{"formula": "In₂Ga₂AsBi₃", "sg": "Imm2, orthorhombic", "case": "at 0.5 GPa", "xc": "PBE", "volume [Å³/atom]": 29}
{"formula": "Ge₃Si", "sg": "P3̄m1, trigonal", "case": "+1.6% uniaxial strain parallel to [0001]", "xc": "PBE", "volume [Å³/atom]": 23}